Q: What does r2SCAN meta-GGA give for hexagonal Rh$_{6}$EuSi$_{4}$ in P$\bar{6}$m2?
A: The ε$_{2}$^inter(0.5 eV) is 41, the ε$_{2}$^inter(0.75 eV) is 39, the ε$_{2}$^inter(1 eV) is 33, the ε$_{2}$^inter(1.25 eV) is 29, the ε$_{2}$^inter(1.5 eV) is 24 and the ε$_{2}$^inter(2 eV) is 23.

Task: estimate the r2SCAN meta-GGA result for tetragonal Ag$_{5}$Te$_{4}$ in I4/m.
Answer: ε$_{2}$^inter(0.5 eV) 64, ε$_{2}$^inter(0.75 eV) 38, ε$_{2}$^inter(1 eV) 20, ε$_{2}$^inter(1.25 eV) 9.1, ε$_{2}$^inter(1.5 eV) 6.1 and ε$_{2}$^inter(2 eV) 8.5

Q: What does r2SCAN meta-GGA give for Pd8CuTe2 in Immm?
A: The ε$_{2}$^inter(0.5 eV) is 88, the ε$_{2}$^inter(0.75 eV) is 57, the ε$_{2}$^inter(1 eV) is 48, the ε$_{2}$^inter(1.25 eV) is 35, the ε$_{2}$^inter(1.5 eV) is 29 and the ε$_{2}$^inter(2 eV) is 18.

Q: What does r2SCAN meta-GGA give for trigonal Ti$_{8}$Si$_{2}$C$_{3}$N$_{3}$ in P$\bar{3}$m1?
A: The ε$_{2}$^inter(3 eV) is 12 and the ε$_{2}$^inter(5 eV) is 9.4.

Q: What does r2SCAN meta-GGA give for cubic W$_{4}$TaHf in F$\bar{4}$3m?
A: The ε$_{2}$^inter(0.5 eV) is 12, the ε$_{2}$^inter(0.75 eV) is 13, the ε$_{2}$^inter(1 eV) is 15, the ε$_{2}$^inter(1.25 eV) is 16, the ε$_{2}$^inter(1.5 eV) is 26 and the ε$_{2}$^inter(2 eV) is 33.

Task: estimate the r2SCAN meta-GGA result for hexagonal SnPd$_{6}$Ca in P$\bar{6}$m2.
Answer: ε$_{2}$^inter(3 eV) 8.7 and ε$_{2}$^inter(5 eV) 5.9

Task: estimate the r2SCAN meta-GGA result for cubic Al$_{12}$IrSc$_{4}$ in Im$\bar{3}$m.
Answer: ε$_{2}$^inter(0.5 eV) 81, ε$_{2}$^inter(0.75 eV) 49, ε$_{2}$^inter(1 eV) 46, ε$_{2}$^inter(1.25 eV) 37, ε$_{2}$^inter(1.5 eV) 27 and ε$_{2}$^inter(2 eV) 27

Q: What does r2SCAN+rVV10 give for orthorhombic CoLa$_{5}$Sb$_{2}$ in Pbam?
A: The ε$_{2}$^inter(3 eV) is 11 and the ε$_{2}$^inter(5 eV) is 8.1.

Q: What does r2SCAN meta-GGA give for tetragonal InZrHfMg in P4/nmm?
A: The ε$_{2}$^inter(0.5 eV) is 52, the ε$_{2}$^inter(0.75 eV) is 52, the ε$_{2}$^inter(1 eV) is 45, the ε$_{2}$^inter(1.25 eV) is 40, the ε$_{2}$^inter(1.5 eV) is 30 and the ε$_{2}$^inter(2 eV) is 26.

Q: What does r2SCAN meta-GGA give for ZrAu6Al2 in P-3m1?
A: The ε$_{2}$^inter(0.5 eV) is 75, the ε$_{2}$^inter(0.75 eV) is 48, the ε$_{2}$^inter(1 eV) is 36, the ε$_{2}$^inter(1.25 eV) is 29, the ε$_{2}$^inter(1.5 eV) is 25 and the ε$_{2}$^inter(2 eV) is 14.

Task: estimate the r2SCAN meta-GGA result for rhombohedral Pt$_{8}$Sr$_{3}$Ba in R3m.
Answer: ε$_{2}$^inter(0.5 eV) 44, ε$_{2}$^inter(0.75 eV) 25, ε$_{2}$^inter(1 eV) 20, ε$_{2}$^inter(1.25 eV) 20, ε$_{2}$^inter(1.5 eV) 27 and ε$_{2}$^inter(2 eV) 23

Q: What does r2SCAN meta-GGA give for hexagonal PbSc$_{4}$C$_{2}$S in P$\bar{6}$m2?
A: The ε$_{2}$^inter(0.5 eV) is 2.0, the ε$_{2}$^inter(0.75 eV) is 1.9, the ε$_{2}$^inter(1 eV) is 3.6, the ε$_{2}$^inter(1.25 eV) is 9.2, the ε$_{2}$^inter(1.5 eV) is 10 and the ε$_{2}$^inter(2 eV) is 15.

Q: What does r2SCAN meta-GGA give for orthorhombic Zn$_{3}$La$_{3}$Ca in Cmmm?
A: The ε$_{2}$^inter(3 eV) is 7.0 and the ε$_{2}$^inter(5 eV) is 4.8.

Task: estimate the r2SCAN+rVV10 result for orthorhombic Bi$_{3}$Au$_{2}$Ca$_{3}$ in Cmcm.
Answer: ε$_{2}$^inter(3 eV) 14 and ε$_{2}$^inter(5 eV) 6.0

Task: estimate the r2SCAN meta-GGA result for tetragonal ZnCaSr in I4mm.
Answer: ε$_{2}$^inter(0.5 eV) 57, ε$_{2}$^inter(0.75 eV) 34, ε$_{2}$^inter(1 eV) 18, ε$_{2}$^inter(1.25 eV) 16, ε$_{2}$^inter(1.5 eV) 15 and ε$_{2}$^inter(2 eV) 6.7

Task: estimate the r2SCAN+rVV10 result for cubic AgTe$_{2}$ in Pa$\bar{3}$.
Answer: ε$_{2}$^inter(0.5 eV) 39, ε$_{2}$^inter(0.75 eV) 21, ε$_{2}$^inter(1 eV) 10, ε$_{2}$^inter(1.25 eV) 7.8, ε$_{2}$^inter(1.5 eV) 6.2 and ε$_{2}$^inter(2 eV) 11

Q: What does r2SCAN meta-GGA give for tetragonal Ni$_{9}$TiSi$_{2}$ in P4/mmm?
A: The ε$_{2}$^inter(3 eV) is 14 and the ε$_{2}$^inter(5 eV) is 8.7.

Task: estimate the r2SCAN meta-GGA result for hexagonal Mn$_{3}$W$_{2}$Si in P6$_{3}$/mmc.
Answer: ε$_{2}$^inter(3 eV) 22 and ε$_{2}$^inter(5 eV) 13

Task: estimate the r2SCAN meta-GGA result for La2ScSnC in P4/mmm.
Answer: ε$_{2}$^inter(0.5 eV) 13, ε$_{2}$^inter(0.75 eV) 21, ε$_{2}$^inter(1 eV) 20, ε$_{2}$^inter(1.25 eV) 19, ε$_{2}$^inter(1.5 eV) 16 and ε$_{2}$^inter(2 eV) 16

Q: What does r2SCAN meta-GGA give for hexagonal Ga$_{3}$RuNi$_{2}$Sc$_{3}$ in P$\bar{6}$2m?
A: The ε$_{2}$^inter(3 eV) is 16 and the ε$_{2}$^inter(5 eV) is 7.8.

Task: estimate the r2SCAN meta-GGA result for orthorhombic AuCa$_{2}$N in Cmcm.
Answer: ε$_{2}$^inter(0.5 eV) 1.9, ε$_{2}$^inter(0.75 eV) 0.83, ε$_{2}$^inter(1 eV) 3.1, ε$_{2}$^inter(1.25 eV) 6.6, ε$_{2}$^inter(1.5 eV) 9.9 and ε$_{2}$^inter(2 eV) 18

Q: What does r2SCAN+rVV10 give for SnBiSb in P3m1?
A: The ε$_{2}$^inter(3 eV) is 2.0 and the ε$_{2}$^inter(5 eV) is 1.2.

Task: estimate the r2SCAN meta-GGA result for tetragonal Ga$_{4}$Au$_{8}$Ca in I4/mmm.
Answer: ε$_{2}$^inter(0.5 eV) 118, ε$_{2}$^inter(0.75 eV) 61, ε$_{2}$^inter(1 eV) 38, ε$_{2}$^inter(1.25 eV) 30, ε$_{2}$^inter(1.5 eV) 26 and ε$_{2}$^inter(2 eV) 15

Q: What does r2SCAN meta-GGA give for monoclinic SnGaSc$_{2}$ in P2$_{1}$/m?
A: The ε$_{2}$^inter(3 eV) is 11 and the ε$_{2}$^inter(5 eV) is 11.